CaIn2O4 in Fd-3m, no. 227 / r2SCAN / κL along the highest-κ direction at 300 K (r2SCAN, BTE): 14.71 W/m·K